According to LDA on r²SCAN+rVV10 geometries, a shorted capacitor of monoclinic (P21/c) Hf0.5Zr0.5O2 (001) between N-ended TiN(111) electrodes (8 cation planes thick, ordered alloy, clamped to the polar phase's lattice, twofold axis a along the polar phase's long axis, rock-salt TiN strained to fit the film, abrupt single-domain model) (remark: the same calculation in HSE06 missed its lab check; an electrode reconstructed) has an electron barrier (mean of both interfaces) of 1.59 eV and a hole barrier (mean of both interfaces) of 2.12 eV.
At the RPBE on r²SCAN+rVV10 geometries level, a metal-ferroelectric-metal stack of (001)-oriented P4mm BaTiO3 and Pt(001) electrodes at zero bias (17 cation planes thick, ending in TiO2, fcc Pt strained to fit the film, abrupt single-domain model, with Nb in place of all the outermost cations at its top interface, polarized toward the top interface, reached by spontaneous reversal from the opposite polarity) (remark: the same calculation in HSE06 missed its lab check) shows an electron barrier (interface that the polarization points away from) of 0.34 eV, an electron barrier (interface that the polarization points toward) of 0.55 eV, a hole barrier (interface that the polarization points away from) of 1.57 eV and a hole barrier (interface that the polarization points toward) of 1.37 eV.
At the HSE06 band edges on the r²SCAN+rVV10 line-up level, a (001)-oriented polar orthorhombic Hf0.5Zr0.5O2 film (space group Pca2_1) between two short-circuited RuAl(110) electrodes (8 cation planes thick, ordered alloy, CsCl-type RuAl strained to fit the film, abrupt single-domain model, polarization counted from cubic fluorite, with 1 O added for each outermost cation at its top interface, polarized away from the top interface) (remark: this method missed its lab check; an electrode reconstructed) shows an electron barrier (interface that the polarization points away from) of 2.11 eV, an electron barrier (interface that the polarization points toward) of 2.17 eV, a hole barrier (interface that the polarization points away from) of 3.67 eV and a hole barrier (interface that the polarization points toward) of 3.61 eV.
According to RPBE on r²SCAN+rVV10 geometries, a polar o-phase (Pca21) Hf0.5Zr0.5O2 (111) layer between two grounded Ir (111) contacts (6 cation planes thick, ordered alloy, fcc Ir strained to fit the film, abrupt single-domain model, polarization counted from cubic fluorite, with 1/2 O added and 1/2 H added for each outermost cation at its top interface, polarized toward the top interface) (remark: the same calculation in HSE06 missed its lab check) has an electron barrier (interface that the polarization points away from) of 2.00 eV, an electron barrier (interface that the polarization points toward) of 2.62 eV, a hole barrier (interface that the polarization points away from) of 2.14 eV and a hole barrier (interface that the polarization points toward) of 1.52 eV.
According to TASK on r²SCAN+rVV10 geometries, a shorted MIM capacitor with a wurtzite Al0.67Sc0.33N(0001) dielectric and Mo(110) electrodes (8 cation planes thick, ordered alloy with zigzag chains of the rarer cation, bcc Mo strained to fit the film, abrupt single-domain model, with 1/3 N removed for each outermost cation at its top interface, polarized away from the top interface) (remark: the same calculation in HSE06 missed its lab check) has an electron barrier (interface that the polarization points away from) of 1.12 eV, an electron barrier (interface that the polarization points toward) of 1.82 eV, a hole barrier (interface that the polarization points away from) of 2.87 eV and a hole barrier (interface that the polarization points toward) of 2.16 eV.
According to HSE06 band edges on the r²SCAN+rVV10 line-up, a metal–ferroelectric–metal stack (P4mm PbZr0.5Ti0.5O3 (001) film, TiC (001) electrodes, short-circuited) (16 cation planes thick, ending in (Zr,Ti)O2 below and PbO above, ordered alloy, rock-salt TiC strained to fit the film, abrupt single-domain model, polarized toward the top interface) (remark: this method missed its lab check; the electrode is strained by up to 7.7%; carriers spilled into the film in r2SCAN+rVV10, so barriers and fields reflect a pinned band edge, not the interface) has an electron barrier (interface that the polarization points away from) of 1.24 eV, an electron barrier (interface that the polarization points toward) of 0.07 eV, a hole barrier (interface that the polarization points away from) of 2.31 eV and a hole barrier (interface that the polarization points toward) of 3.48 eV.
At the PBEsol on r²SCAN+rVV10 geometries level, (0001)-oriented wurtzite Al0.67Sc0.33N between short-circuited titanium-terminated TiN(111) electrodes (8 cation planes thick, ordered alloy with zigzag chains of the rarer cation, rock-salt TiN strained to fit the film, abrupt single-domain model, with Hf in place of all the outermost cations at its top interface, polarized toward the top interface) (remark: the same calculation in HSE06 missed its lab check; the electrode is strained by up to 5.6%) shows an electron barrier (interface that the polarization points away from) of 0.35 eV, an electron barrier (interface that the polarization points toward) of 0.69 eV, a hole barrier (interface that the polarization points away from) of 2.41 eV and a hole barrier (interface that the polarization points toward) of 2.07 eV.
At the TASK on r²SCAN+rVV10 geometries level, (001)-oriented polar orthorhombic ZrO2 (space group Pca2_1) between short-circuited (110)-oriented molybdenum electrodes (8 cation planes thick, bcc Mo strained to fit the film, abrupt single-domain model, polarization counted from cubic fluorite, with 1/2 F added for each outermost cation at its top interface, polarized toward the top interface) (remark: the same calculation in HSE06 missed its lab check) shows an electron barrier (interface that the polarization points away from) of 1.70 eV, an electron barrier (interface that the polarization points toward) of 1.82 eV, a hole barrier (interface that the polarization points away from) of 3.41 eV and a hole barrier (interface that the polarization points toward) of 3.29 eV.
At the PBEsol with a finer k-mesh on r²SCAN+rVV10 geometries level, a shorted MIM capacitor with a wurtzite Al0.67Sc0.33N(0001) dielectric and Pt(111) electrodes (t = 8 cation planes, chain-ordered alloy with zigzag chains of the less abundant cation, fcc Pt lattice-matched to the film by strain, abrupt single-domain model, 1 ML Ti replacing the outermost electrode plane at the top interface, P toward the top interface) (remark: the same calculation in HSE06 missed its lab check; an electrode reconstructed) shows an electron barrier (interface that the polarization points away from) of 1.40 eV, an electron barrier (interface that the polarization points toward) of 0.61 eV, a hole barrier (interface that the polarization points away from) of 1.19 eV and a hole barrier (interface that the polarization points toward) of 1.98 eV.
According to spin-polarized r²SCAN+rVV10 on geometries relaxed without spin, a shorted capacitor of wurtzite ZnO (0001) between O-ended IrO2(101) electrodes (8 cation planes thick, rutile IrO2 strained to fit the film, abrupt single-domain model) (remark: the same calculation in HSE06 missed its lab check; sensitive to spin; a band edge is near the Fermi level in r2SCAN+rVV10, so carriers may spill into the film) has an electron barrier (interface that the polarization points away from) of 0.76 eV, an electron barrier (interface that the polarization points toward) of -0.12 eV, a hole barrier (interface that the polarization points away from) of 0.44 eV and a hole barrier (interface that the polarization points toward) of 1.31 eV.
At the RPBE on r²SCAN+rVV10 geometries level, a short-circuited capacitor of tetragonal P42/nmc Hf0.5Zr0.5O2(100) with Ta-terminated TaN(111) electrodes (8 cation planes thick, ordered alloy, clamped to the polar phase's lattice, pseudocubic indices, fourfold axis in the plane along the polar phase's long axis, rock-salt TaN strained to fit the film, abrupt single-domain model) (remark: the same calculation in HSE06 missed its lab check; some inner layers became distorted; an electrode reconstructed; rough, as the potential in the film isn't linear) shows an electron barrier (mean of both interfaces) of 0.40 eV and a hole barrier (mean of both interfaces) of 3.82 eV.
According to PBEsol in Quantum ESPRESSO on r²SCAN+rVV10 geometries, a metal–ferroelectric–metal stack (P4mm BaTiO3 (001) film, RhAl (001) electrodes with Rh termination, short-circuited) (17-cation-layer film, BaO termination, CsCl-structured RhAl strained to the film lattice, abrupt monodomain model) (remark: the same calculation in HSE06 missed its lab check; the electrode is strained by up to 5.7%) has an electron barrier (interface that the polarization points away from) of 0.31 eV, an electron barrier (interface that the polarization points toward) of 0.43 eV, a hole barrier (interface that the polarization points away from) of 1.52 eV and a hole barrier (interface that the polarization points toward) of 1.39 eV.